Simulation summary

DFT-r2SCAN gives Hf on β-Ga$_{2}$O$_{3}$(010) an interfacial energy per unit area (γ$_{int}$) of -3.23 J m⁻².
r²SCAN+rVV10 predicts that ZnTe(110) deposited on Lu$_{2}$O$_{3}$(110) has a work of interfacial separation of 0.57 J m⁻², a minimum interfacial distance of 1.96 Å and an interfacial dipole energy of 1.57 eV.
r²SCAN with HSE06 band edges gives Cu$_{3}$Ti on top of Al$_{2}$O$_{3}$ (remark: a learned potential made the glass; doubtful) a Φ$_{Bp}$ of 4.56 eV.
r²SCAN+rVV10 predicts that a magnesium(10-10)/potassium tetrachloroplatinate (100) stack has a minimum interfacial distance of 2.59 Å and an interfacial dipole energy of 1.24 eV.
DFT-r2SCAN gives the Sc-for-Al or Sc-for-Ga substitution at the heterointerface of AlAs on (001)-oriented GaAs (incorporated dose: 0.78x10^14 at/cm2) an E$_{seg}$ (relative to bulk GaAs) of -0.11 eV, an E$_{seg}$ (relative to bulk AlAs) of 0.04 eV and a shift in band alignment of AlAs with respect to GaAs of 0.02 eV.
HSE06 + SOC predicts that a Si/Si$_{0.5625}$Ge$_{0.40625}$Sn$_{0.03125}$ heterostructure, pseudomorphic on Si(001) has a conduction-band edge of Si$_{0.5625}$Ge$_{0.40625}$Sn$_{0.03125}$ above that of Si of 0.130 eV, a valence-band edge of Si above that of Si$_{0.5625}$Ge$_{0.40625}$Sn$_{0.03125}$ of -0.534 eV, a calculated E$_{g}$(Si) of 1.123 eV and a calculated E$_{g}$(Si$_{0.5625}$Ge$_{0.40625}$Sn$_{0.03125}$) of 0.719 eV.
r²SCAN+rVV10 predicts that CaAg(111) deposited on Ba$_{2}$PbO$_{4}$(001) has a minimum interfacial distance of 2.07 Å and an interfacial dipole energy of 0.84 eV.
r²SCAN+rVV10 gives Sb$_{2}$Te(0001) deposited on Cu(111) a work of interfacial separation of 1.39 J m⁻², a minimum interfacial distance of 2.67 Å and a junction contact potential of -0.51 eV.
r²SCAN+rVV10 gives LiOH (2L) (remark: this method failed a lab check: normal stiffness) a normal stiffness per unit area of 62.7 GPa/nm.
HSE06 + SOC gives In0.875Al0.125As0.125P0.875/In0.5625Al0.0625Ga0.375As0.5625P0.4375 on InP(001) a conduction-band edge of In$_{0.5625}$Al$_{0.0625}$Ga$_{0.375}$As$_{0.5625}$P$_{0.4375}$ above that of In$_{0.875}$Al$_{0.125}$As$_{0.125}$P$_{0.875}$ of -0.164 eV, a valence-band edge of In$_{0.875}$Al$_{0.125}$As$_{0.125}$P$_{0.875}$ above that of In$_{0.5625}$Al$_{0.0625}$Ga$_{0.375}$As$_{0.5625}$P$_{0.4375}$ of -0.260 eV, a calculated E$_{g}$(In$_{0.875}$Al$_{0.125}$As$_{0.125}$P$_{0.875}$) of 1.460 eV and a calculated E$_{g}$(In$_{0.5625}$Al$_{0.0625}$Ga$_{0.375}$As$_{0.5625}$P$_{0.4375}$) of 1.036 eV.
r²SCAN with HSE06's opening predicts that an a-SiO$_{2}$/largely crystalline HfO$_{2}$ stack with a dipole layer of 50% Lu/50% Ti oxide (remark: a learned potential made the glass) has a calculated slab bandgap of 4.304 eV.
r²SCAN+rVV10 predicts that V(100) deposited on cubic C(111) has a minimum interfacial distance of 2.12 Å.
r²SCAN+rVV10 with HSE06 band edges predicts that P63/mmc BN(0001) on P3121 Se(10-10) has a valence-band edge of BN above that of Se of -1.32 eV and a conduction-band edge of BN above that of Se of 2.62 eV.
r²SCAN+rVV10 with HSE06 band edges predicts that a ZnSnP$_{2}$(110)/Ge(110) stack (remark: not checked against measurements) has a valence-band edge of ZnSnP$_{2}$ above that of Ge of -0.90 eV and a conduction-band edge of ZnSnP$_{2}$ above that of Ge of 0.15 eV.
a dielectric-dependent hybrid + SOC gives LaScO3/BaSnO3 on BaSnO3(001) (remark: this method failed a lab check: barrier for electrons) a conduction-band edge of BaSnO$_{3}$ above that of LaScO$_{3}$ of -3.507 eV.
r²SCAN+rVV10 with HSE06 band edges predicts that a Cu$_{2}$SnTe$_{3}$(010) contact on InGaSb$_{2}$(112) [zincblende (110)] (remark: this method failed a lab check: a barrier's change between two metals on one substrate) has a Φ$_{Bn}$ of 0.33 eV and a Φ$_{Bp}$ of -0.22 eV.
r²SCAN+rVV10 with HSE06 band edges gives Rh(111) deposited on TiO$_{2}$(101) (rutile structure) a Φ$_{Bn}$ of 0.96 eV. When Rh on TiO2 (rutile) is measured, the Schottky barrier for electrons is 0 eV (n-type, in hydrogen atmosphere).
r²SCAN+rVV10 with HSE06 band edges predicts that a CaTiO$_{3}$(010)/Na$_{2}$HgO$_{2}$(001) stack has a valence-band edge of CaTiO$_{3}$ above that of Na$_{2}$HgO$_{2}$ of -1.08 eV and a conduction-band edge of CaTiO$_{3}$ above that of Na$_{2}$HgO$_{2}$ of 0.06 eV.
HSE06 + SOC predicts that an InP/Hg$_{0.1875}$Zn$_{0.4375}$Mg$_{0.375}$S$_{0.0625}$Se$_{0.5}$Te$_{0.4375}$ heterostructure, pseudomorphic on InP(110) (remark: this method failed a lab check: barrier for electrons) has a conduction-band edge of Hg$_{0.1875}$Zn$_{0.4375}$Mg$_{0.375}$S$_{0.0625}$Se$_{0.5}$Te$_{0.4375}$ above that of InP of 0.350 eV.
r²SCAN+rVV10 with HSE06 band edges gives Pd(001) deposited on LaScO$_{3}$(100) (orthorhombic perovskite type) a Φ$_{Bn}$ of 2.93 eV.
DFT-r2SCAN predicts that largely disordered Ru$_{3}$Ba on top of HfO$_{2}$, interfacial oxygen 4.5 nm⁻² (remark: a learned potential made the glass; this method failed its lab check) has an effective work function (EWF) of 3.542 eV.
r²SCAN with HSE06's opening predicts that an a-SiO$_{2}$/largely crystalline HfO$_{2}$ stack with a dipole layer of 75% P/25% Li oxide (remark: a learned potential made the glass) has a calculated slab bandgap of 4.635 eV.
r²SCAN+rVV10 with HSE06 band edges gives Pa-3 RuTe2(110) on P42/nmc ZrO2(100) a valence-band edge of RuTe$_{2}$ above that of ZrO$_{2}$ of 3.01 eV and a conduction-band edge of RuTe$_{2}$ above that of ZrO$_{2}$ of -1.98 eV.
r²SCAN+rVV10 gives Ti$_{2}$AsTe$_{2}$ (2L) (remark: this method failed a lab check: work of separation) an interlayer separation energy of 0.367 J m⁻².
a dielectric-dependent hybrid + SOC gives PbSnO3/BaTiO3 on PrScO3(001) (remark: this method failed a lab check: barrier for electrons) a conduction-band edge of BaTiO$_{3}$ above that of PbSnO$_{3}$ of -0.201 eV.
r²SCAN with HSE06 band edges predicts that Ta$_{3}$B$_{4}$ on CdZnTe$_{2}$(001) (remark: this method failed its lab check) has a Φ$_{Bn}$ of 0.93 eV and a Φ$_{Bp}$ of 0.55 eV.
r²SCAN with HSE06 band edges predicts that crystalline Cr3Au on amorphous Al2O3 (remark: a learned potential made the glass; doubtful) has a Φ$_{Bp}$ of 4.37 eV.
DFT-r2SCAN gives crystalline W$_{3}$Y on top of ZrO$_{2}$, interfacial oxygen 4.5 nm⁻² (remark: a learned potential made the glass) a work function of the separated electrode of 3.164 eV and an unrelaxed W$_{sep}$ of 3.722 J m⁻².
r²SCAN+rVV10 gives In$_{4}$Te$_{3}$(100) deposited on RbYS$_{2}$(10-14) a work of interfacial separation of 0.55 J m⁻², a minimum interfacial distance of 2.59 Å and an interfacial dipole energy of 1.36 eV.
r²SCAN+rVV10 with HSE06 band edges gives a ScB$_{2}$(10-11) contact on SrSnO$_{3}$(001) (remark: this method failed a lab check: a barrier's change between two metals on one substrate) a Φ$_{Bn}$ of -0.08 eV and a Φ$_{Bp}$ of 3.65 eV.
r²SCAN+rVV10 predicts that Cr(100) deposited on Zn$_{2}$SnO$_{4}$(010) [spinel (110)] has a minimum interfacial distance of 1.92 Å and an interfacial dipole energy of -0.29 eV.
r²SCAN+rVV10 with dielectric-dependent hybrid r²SCAN band edges predicts that an AgInSe$_{2}$(110)/InAs(110) stack (remark: not checked against measurements) has a valence-band edge of AgInSe$_{2}$ above that of InAs of -0.53 eV and a conduction-band edge of AgInSe$_{2}$ above that of InAs of 0.23 eV.